Simulation summary

According to MGGAC, TaMoCo4Al2 [#123] (+0.75% equibiaxial strain in (001)) has a DOS within ~0.2 eV of EF of 0.300 states/eV per atom, a spin polarization around the Fermi energy of 95.18 % and a largest local magnetic moment (spin contribution) of 1.308 μB.
At the HSE06 level, La3SnN2 [#139] (remark: doubtful: it includes the strain energy of another functional's geometry) shows a ΔEf of -1.19 eV/atom.